Simulation summary

formula & space group & method & result \\
\hline
BiTi2N & P63/mmc, hexagonal & DFT (r2SCAN) & quadrupole coupling size (Bi) 569 MHz; highest NQR line (Bi) 94.8 MHz; field gradient Vzz (N) -0.48 ×10²¹ V/m²; field gradient's asymmetry (N) 0.00; quadrupole coupling size (N) 0.237 MHz; highest NQR line (N) 0.178 MHz \\
Ni9Zn2Ga & P4/mmm & DFT (r2SCAN) & quadrupole coupling size (Ga) 1.46 MHz; highest NQR line (Ga) 0.731 MHz \\
RbMnP2S7 & C2 & r2SCAN+rVV10 & quadrupole coupling size (Mn) 18.6 MHz; highest NQR line (Mn) 5.57 MHz; field gradient Vzz (P) 3.38 ×10²¹ V/m²; field gradient's asymmetry (P) 0.59 \\
strontium manganite (SrMnO3) & C2/c, monoclinic & r2SCAN+U & quadrupole coupling size (Mn) 20.7 MHz; highest NQR line (Mn) 5.65 MHz \\
Cu2CeLi2S4 & C2/m, monoclinic & DFT (r2SCAN) & quadrupole coupling size (Cu) 2.86 MHz; highest NQR line (Cu) 1.45 MHz \\
ScBiK2Se4 & P2/m, monoclinic & r2SCAN+rVV10 & quadrupole coupling size (Sc) 3.66 MHz; highest NQR line (Sc) 0.765 MHz \\
CuZr2La & P4mm, tetragonal & DFT (r2SCAN) & quadrupole coupling size (Cu) 13.5 MHz; highest NQR line (Cu) 6.73 MHz \\
K3LiU3S8 & R-3m & r2SCAN+rVV10 & quadrupole coupling size (Li) 0.036 MHz; highest NQR line (Li) 0.018 MHz \\
InZnF5 & C2/c, monoclinic & DFT (r2SCAN) & quadrupole coupling size (In) 154 MHz; highest NQR line (In) 25.3 MHz \\
NpKCs2Cl6 & R-3m, rhombohedral & r2SCAN+U & quadrupole coupling size (K) 0.359 MHz; highest NQR line (K) 0.180 MHz; field gradient Vzz (Cl) 1.73 ×10²¹ V/m²; field gradient's asymmetry (Cl) 0.06; quadrupole coupling size (Cl) 3.41 MHz; highest NQR line (Cl) 1.71 MHz \\
Pd6La2SiB & R-3m, rhombohedral & DFT (r2SCAN) & quadrupole coupling size (B) 0.041 MHz; highest NQR line (B) 0.020 MHz \\
FeSc3La & Pm-3m, cubic & DFT (r2SCAN) & quadrupole coupling size (Sc) 30.0 MHz; highest NQR line (Sc) 6.43 MHz; field gradient Vzz (Fe) 0.01 ×10²¹ V/m² \\
ScMnKTe3 & Cmcm, orthorhombic & r2SCAN+rVV10 & quadrupole coupling size (Mn) 14.7 MHz; highest NQR line (Mn) 4.06 MHz; field gradient Vzz (Sc) 1.71 ×10²¹ V/m²; field gradient's asymmetry (Sc) 0.12; quadrupole coupling size (Sc) 9.08 MHz; highest NQR line (Sc) 1.94 MHz \\
RuMgLa2O6 & R-3, rhombohedral & DFT (r2SCAN) & quadrupole coupling size (Mg) 2.15 MHz; highest NQR line (Mg) 0.646 MHz; field gradient Vzz (Ru) -17.6 ×10²¹ V/m²; field gradient's asymmetry (Ru) 0.00; quadrupole coupling size (Ru) 195 MHz; highest NQR line (Ru) 58.6 MHz \\
Bi4Ba3O12 & Im-3m, cubic & DFT (r2SCAN) & quadrupole coupling size (Bi) 104 MHz; highest NQR line (Bi) 17.3 MHz; field gradient Vzz (O) 15.4 ×10²¹ V/m²; field gradient's asymmetry (O) 0.04; quadrupole coupling size (O) 9.53 MHz; highest NQR line (O) 2.86 MHz \\
GaAuZr2 & P4/mmm, tetragonal & DFT (r2SCAN) & quadrupole coupling size (Ga) 38.6 MHz; highest NQR line (Ga) 19.3 MHz \\
Ti4ZrN & C2/c, monoclinic & DFT (r2SCAN) & quadrupole coupling size (N) 0.169 MHz; highest NQR line (N) 0.147 MHz \\
zinc tetracyanonickelate (ZnNi(CN)4) & P42/mcm, tetragonal & DFT (r2SCAN) & quadrupole coupling size (Ni) 19.9 MHz; highest NQR line (Ni) 9.95 MHz; field gradient Vzz (C) -5.69 ×10²¹ V/m²; field gradient's asymmetry (C) 0.08; field gradient Vzz (N) -4.50 ×10²¹ V/m²; field gradient's asymmetry (N) 0.34 \\
GaZnZr4 & I422, tetragonal & DFT (r2SCAN) & quadrupole coupling size (Zn) 12.3 MHz; highest NQR line (Zn) 3.70 MHz; field gradient Vzz (Ga) 7.22 ×10²¹ V/m²; field gradient's asymmetry (Ga) 0.00; quadrupole coupling size (Ga) 29.9 MHz; highest NQR line (Ga) 14.9 MHz \\
RhNiCuS4 & Imma, orthorhombic & DFT (r2SCAN) & quadrupole coupling size (Ni) 10.3 MHz; highest NQR line (Ni) 5.25 MHz; field gradient Vzz (Rh) -3.90 ×10²¹ V/m²; field gradient's asymmetry (Rh) 0.50 \\
K8I4BrCl3 & R-3m & r2SCAN+rVV10 & quadrupole coupling size (Cl) 2.14 MHz; highest NQR line (Cl) 1.09 MHz \\
CaScAs & P4/nmm & DFT (r2SCAN) & quadrupole coupling size (Sc) 7.35 MHz; highest NQR line (Sc) 1.57 MHz; field gradient Vzz (As) 3.24 ×10²¹ V/m²; field gradient's asymmetry (As) 0.28; quadrupole coupling size (As) 24.3 MHz; highest NQR line (As) 12.3 MHz \\
UBiCaO2 & I4mm, tetragonal & DFT (r2SCAN) & quadrupole coupling size (Bi) 791 MHz; highest NQR line (Bi) 132 MHz; field gradient Vzz (O) -1.31 ×10²¹ V/m²; field gradient's asymmetry (O) 0.38; quadrupole coupling size (O) 0.810 MHz; highest NQR line (O) 0.237 MHz \\
Ga6RhRuBa2 & Immm, orthorhombic & DFT (r2SCAN) & quadrupole coupling size (Ru) 53.1 MHz; highest NQR line (Ru) 14.6 MHz; field gradient Vzz (Rh) -4.26 ×10²¹ V/m²; field gradient's asymmetry (Rh) 0.27 \\